Computed values

Compound & Symmetry & System & Theory & Remark & Result & measured \\
\hline
MgCdSe2 & P3m1 & (11-20) surface, 6.4 Å film & LDA & doubtful: it includes the strain energy of another functional's geometry & E$_{surf}$ 0.53 J/m^2 & - \\
ZrSnGeSiO$_8$ & Pm & - & r²SCAN & - & unit-cell edge length a 4.525 angstrom; b lattice parameter 3.025 angstrom; unit-cell parameter c 9.212 angstrom; ∠(a, c) of the conventional cell 90.58 degrees & - \\
Mo2SSeTe2 & P3m1 & P substituting for Te (site 1 of 2), 1 in 8 & PET-OMAD-S (machine-learned potential) & doubtful: it includes the strain energy of another functional's geometry & energy of substitution -0.05 eV & - \\
wurtzite AlP & - & oxygen atom occupying a phosphorus lattice site, 1 in every 18 substituted & GGA-PBEsol & doubtful & net spin magnetization integrated over the cell 0.248 Bohr magnetons; highest spin magnetic moment among all atomic sites 0.009 Bohr magnetons & - \\
chalcopyrite-type ZnSnSb$_2$ & - & - & PET-OMat-S (machine-learned potential) & - & formation energy per atom -0.05 eV per atom & - \\
TiO$_2$(001) & Pnma & film thickness 4.5 Å & PET-MAD-S 1.6 (machine-learned potential) & - & E$_{surf}$ 0.83 J/m^2 & TiO2 (rutile, P42/mnm): mean surface energy 2.2 J/m² (surface enthalpy) \\
ilmenite CdSnO$_3$ & - & - & GGA-PBE & - & theoretical minimum vertical band gap 1.239 eV & band gap 3.07 eV (ilmenite) \\
ordered BaZr$_{0.5}$Ti$_{0.5}$O$_3$ & Amm2 & - & GGA-PBEsol & - & unit-cell edge length a 8.063 angstrom; b lattice parameter 5.832 angstrom; unit-cell parameter c 5.869 angstrom & - \\
WMoSe4 & Pmma & - & r²SCAN+rVV10 & doubtful: it includes the strain energy of another functional's geometry & formation energy per atom -0.67 eV per atom & - \\
alpha-ThSi$_2$ & - & lanthanum atom occupying a thorium lattice site, dopant: La, 25% & GGA-PBEsol & - & near-Fermi-level density of states (DOS, window half-width ≈ 0.4 eV) 0.653 states/eV per atom & - \\
MgSb$_2$O$_6$ & P4$_2$/mnm & - & r²SCAN & doubtful & Debye characteristic temperature from elastic data 625.8 K & - \\
PtAu(11$\bar{2}$0) & P$\bar{6}$m2 & film thickness 4.2 Å & LDA & - & WF 5.28 eV & - \\
Ti$_4$NbN$_5$ & Immm & - & LAK & - & near-Fermi-level density of states (DOS, window half-width ≈ 0.4 eV) 0.434 states/eV per atom & - \\
rutile GeO$_2$(100) & - & film thickness 8.9 Å & rigid-ion Morse (force field) & - & E$_{surf}$ 2.10 J/m^2 & - \\
ordered Si$_{2.5}$Ge$_{1.5}$C & C2 & tin atom occupying a germanium lattice site (site 1 of 2), 1 in every 9 substituted & r²SCANh & - & theoretical max. energy gap near E$_F$ 1.282 eV; theoretical electronic gap between occupied and empty levels 1.282 eV & - \\
ordered Zn$_{0.5}$Hg$_{0.5}$Te & R3m & - & GGA-PBE & - & unit-cell edge length a 4.534 angstrom; unit-cell parameter c 22.27 angstrom; calculated density 6.548 g/cm^3; average nearest-neighbor distance 2.730 angstrom; shortest interatomic distance 2.673 angstrom & - \\